Computed values

VSnS2Se2 (P3m1, No. 156) by LDA (VWN) => net magnetization 0.17 μB per atom
ScCu2GaO4 (P-3m1, No. 164) by PBE (remark: without LO-TO splitting) => highest-frequency Γ mode without LO–TO splitting 713 cm^-1